Crystal, Space group, System, Theory, Remark, Result, measured
BeZn4Se3Te2, "Imm2, #44", -, r²SCAN, -, frequency of the lowest Γ-point optical mode (negative values denote imaginary frequencies) 47.64 cm-1; one-third of the trace of the high-frequency dielectric tensor 6.859; orientationally averaged refractive index in the long-wavelength limit 2.619, -
Tl3BiS4, "I4/mmm, #139", -, PET-MAD-S 1.6 (machine-learned potential), -, atomic volume 26 Å³ per atom, -
Sc2SnSb, "R-3m, #166", -, GGA-PBEsol, -, calculated bandgap energy 0.0 eV, -
Rb3KS2, P-4m2, -, WC, -, atomic volume 37 Å³ per atom, -
CsRbMg2Bi2, "P4mm, #99", -, r2SCAN+rVV10, -, calculated bandgap energy 0.8 eV, -
ScAlCO, P63mc, +0.8% uniaxial strain along [1-100], GGA-PBEsol, without LO-TO splitting, highest optical phonon frequency at Γ 803 cm-1, -
NaLaGeO4, "P4/nmm, #129", -, GGA-PBEsol, -, c13 83.60 GPa; c33 183.8 GPa; c44 56.58 GPa; VRH Poisson's ratio 0.290; longitudinal sound speed in the polycrystalline material 6.112 km s⁻¹; transverse sound velocity v_t of the polycrystalline aggregate 3.321 km s⁻¹, -
CsSbSTe, R3m, -, GAM, -, formation energy from the elements -0.4 eV atom⁻¹, -
InPCl6, "P312, #149", -, BEEF-vdW, -, directionally averaged hole effective mass (harmonic mean) 3.411 m0, -
GaB2N2P, I-4m2, -0.5% biaxial strain in the (110) plane, PBEsol+D3(BJ), -, calculated E_g^dir 0.870 eV, -
Ti3RuCu4, P4/mmm, -, MACE-MPA-0 (machine-learned potential), -, c44 63.71 GPa; VRH Poisson's ratio 0.339; longitudinal sound speed in the polycrystalline material 5.500 km s⁻¹; transverse sound velocity v_t of the polycrystalline aggregate 2.718 km s⁻¹; θ_D from the mean sound velocity 378.7 K, -
Mg6SSe2Te3, Pm, -, MACE-MPA-0 (machine-learned potential), -, θ_D from the mean sound velocity 234.3 K, -
Ba2AgP, "R3m, #160", -, GGA-PBEsol, -, CBM effective mass 0.39 m0, -
Mg3Zn3Y4Mn2, "I4/mmm, #139", -, AM05, -, electronic density of states near the Fermi level (within about 0.4 eV) 0.888 states/eV per atom; DOS spin polarization near E_F -17.48 %; highest spin moment of any atom 3.538 μ_B, -
BaMgHg2Al2, "P-3m1, #164", -, LDA (VWN), -, electronic density of states near the Fermi level (within about 0.2 eV) 0.451 states/eV per atom, -
ordered TiSi0.5Ge0.5, "Pm, #6", -, r2SCAN+SOC, -, electronic density of states near the Fermi level (within about 0.4 eV) 0.457 states/eV per atom, -
Ti3NbMoAl, I4/mmm, -, GGA-PBEsol, -, calculated bandgap energy 0.0 eV, -
Ti2RhPtGa2, "P-6m2, #187", "biaxial ε_∥ = +0.8%, (0001) plane", SevenNet-l3i5 (machine-learned potential), without LO-TO splitting, highest optical phonon frequency at Γ 227 cm-1, -
MoRu2Al, P4/mmm, -, PBEsol+DMFT, -, max. long-lived d moment (PM state) 0.143 μ_B; largest instantaneous d-shell moment m_inst 1.780 μ_B; quasiparticle mass renormalisation 1.150, -
CV2, P-3m1, +3% uniaxial strain along [0001], AM05, doubtful, average Fermi velocity 2.014 10⁵ m/s, -
NaZn2GaO4, "I-42m, #121", -, WC, -, atomic volume 12 Å³ per atom, -
Ti3SnC, "Pm-3m, #221", -, PET-OMat-S (machine-learned potential), -, Hill-averaged shear modulus G_H 45.16 GPa; E_VRH 122.7 GPa; c11 199.8 GPa; c12 117.2 GPa; c44 47.93 GPa; VRH Poisson's ratio 0.359, -
half-Heusler NbIrGe, -, -, HSE12s, -, calculated E_g^dir 2.035 eV, -
Sr2SnBi2, "Cmc2_1, #36", -, GGA-PBEsol, -, Hill-averaged shear modulus G_H 12.01 GPa; E_VRH 31.81 GPa; VRH Poisson's ratio 0.324; longitudinal sound speed in the polycrystalline material 2.615 km s⁻¹; transverse sound velocity v_t of the polycrystalline aggregate 1.335 km s⁻¹; θ_D from the mean sound velocity 136.0 K, -
TaIr2Cu, "I4/mmm, #139", -, HSE06, -, frequency of the lowest Γ-point optical mode (negative values denote imaginary frequencies) 135.3 cm-1, -
AuSn, "P2_1/m, #11", -, HSE06, doubtful: it includes the strain energy of another functional's geometry, formation energy from the elements -0.1 eV atom⁻¹, "AuSn (hexagonal, P63/mmc): formation enthalpy = -30.5 kJ/mol (298 K)"
Zn6SeS5, "P31m, #157", -, PET-OMat-S (machine-learned potential), -, energy relative to the composition-weighted average of ZnS and ZnSe in their P63mc forms 3.985 meV atom⁻¹, -
MgRh2Al, "P4/mmm, #123", -, GGA-PBEsol, -, bulk modulus K 160 GPa, -
Y4N3, "Pm-3m, #221", -, GGA-PBEsol, -, atomic volume 16 Å³ per atom, -
Bi2SSe2, "R-3m, #166", -, HSE06+D3, -, ρ_calc 7.218 g/cm^3; average distance from each atom to its closest neighbor 2.858 Å; lattice constant a 4.083 Å; c lattice constant 29.07 Å; mean bond length between the Bi site and its 6 nearest neighbours 2.902 Å, -
AlGa3PAsSb2, "Pm, #6", -, GGA-PBEsol, -, formation energy from the elements -0.2 eV atom⁻¹, -
BaCuInSn, "R3m, #160", -, AM05, -, formation energy from the elements -0.3 eV atom⁻¹, -